Simulation summary

| Formula | Space group | System | Functional | Density of electronic states g(E) within roughly 0.2 eV on either side of the Fermi level [states/eV per atom] |
|---|---|---|---|---|
| CoNiSi4 | C2/m, #12 | (100) facet, 12.3 Å film | r²SCAN | 0.237 |